At the EAM (force field) level, Co4Ni3Ag (P2/m, no. 10) shows a volume of 12.0 Å³/atom.
At the vdW-DF-C09 level, Sr4Ca4Mg3Ag (P1, no. 1) shows a density of states within about 0.4 eV of the Fermi level of 1.008 states/eV per atom.
According to MACE-MPA-0 (machine-learned potential), Sc12AlSn3 (P4/mmm, no. 123) has a shear modulus (Hill average) of 36.47 GPa, a Young's modulus (Hill average) of 90.88 GPa, an elastic constant C11 of 92.68 GPa, an elastic constant C12 of 43.35 GPa, an elastic constant C13 of 43.55 GPa and an elastic constant C33 of 90.56 GPa.
At the SCAN+rVV10 level, Ag2B2S2TeSe (C2) shows a volume of 18.1 Å³/atom.
According to PET-OMAD-S (machine-learned potential), La4ZnAg2Ga (R-3m, no. 166) (ordered R-3m structure with 100% unlike-atom pairs) has a volume of 26.0 Å³/atom.
At the r2SCAN level, LaOH (R-3m, no. 166) shows a volume of 15.7 Å³/atom.
At the LDA level, UPd2Si2 (I4/mmm, no. 139) ((001) plane strained biaxially by +2.4%) shows a density of states within about 0.4 eV of the Fermi level of 1.585 states/eV per atom, an energy relative to the unstrained cell of 11.58 meV/atom and a mean in-plane stress, positive in tension of 4.279 GPa.
At the r2SCAN level, Ti2TaMoCo12 (Fmm2, no. 42) (remark: doubtful) shows a net moment of 0.75 μB/atom.